1. F-decorated V_O near the interface between the (001) face of monoclinic HfO₂ and amorphous SiO₂, 0.6 Å into the a-SiO₂ from interface 1: TASK (remark: one site in one model; a metastable level in HSE06; includes a wider rearrangement of the stack; its depth differs with its charge; the same calculation in HSE06 missed its lab check) trap level Et(0/-1) above EV of monoclinic HfO₂ 3.79 eV